Q: What does r2SCAN shifted to the HSE06 gap give for tetragonal Sr2ZnMoO6 (I4/m, No. 87)?
A: The long-wavelength index of refraction is 2.21, the high-frequency dielectric constant is 4.89, the real refractive index (589 nm) is 2.31, the static electronic birefringence is 0.003, the birefringence at a wavelength of 589 nm is 0.009 and the νd is 17.

Task: estimate the r2SCAN+rVV10 result for (HBr)2(HI) (Cmc21).
Answer: hole mass parallel to the c-axis 0.49 mₑ and mh* (∥ b) 0.53 mₑ